DFT results

## monoclinic CdZn3Sr2O6 in C2, monoclinic
r²SCAN+D3(BJ) results
remark: doubtful
harmonic mean of the directional hole effective masses: 1.101 m₀

## monoclinic Al2Ga2As3Sb in C2, monoclinic
optB86b-vdW results
harmonic mean of the directional hole effective masses: 0.129 m₀

## ScNbO4 in F-43m
AM05 results
remark: doubtful
harmonic mean of the directional hole effective masses: 1.780 m₀

## rhombohedral GaKC2O6 in R-3, rhombohedral
vdW-DF2 results
remark: doubtful
harmonic mean of the directional hole effective masses: 5.208 m₀

## Rb2Li2ThO4 in C2/m
DFT-r2SCAN results
remark: doubtful
harmonic mean of the directional hole effective masses: 3.805 m₀

## magnesite (MgCO3)
WC results
harmonic mean of the directional hole effective masses: 2.931 m₀

## monoclinic CaSr2Ra3Se3Te3 in Cm, monoclinic
r²SCAN+D3(BJ)-ATM results
harmonic mean of the directional hole effective masses: 0.495 m₀

## CsAgSn2O3 in C2
DFT-r2SCAN results
harmonic mean of the directional hole effective masses: 0.756 m₀

## trigonal ZnCdMg4O6 in P-3m1, trigonal
WC results
harmonic mean of the directional hole effective masses: 1.198 m₀

## monoclinic LuYLa2O6 in P21/c, monoclinic
DFT-r2SCAN results
harmonic mean of the directional hole effective masses: 1.155 m₀

## orthorhombic Li2ZnSiS4 in Pmn21, orthorhombic
DFT-r2SCAN results
remark: doubtful
harmonic mean of the directional hole effective masses: 1.317 m₀

## monoclinic AgCuSi2N2O2 in Pm, monoclinic
DFT-r2SCAN results
harmonic mean of the directional hole effective masses: 0.701 m₀